{"compound": "clean NiSi(010) slab (Miller indices referred to the Pnma cell with b shortest)", "system": "surface Ni atom (bonded to H and 4 Si, and to Al of the adsorbate; 0.2 Å above the adsorbate-free surface's top heavy atom) beside reacted AlMe3 (split into C2H6Al (on Ni and Si) and CH3 (on Si)), coverage = 0.89/nm2", "method": "RPBE ΔSCF on r2SCAN+rVV10 geometries", "remark": "its lab check passed, but had no case like this; the thin slab distorts; the surface is metastable, as it has a lower form; other products may be lower", "core-level Ni 2p3/2 binding-energy shift (relative to the substrate's own line) [eV]": -0.39}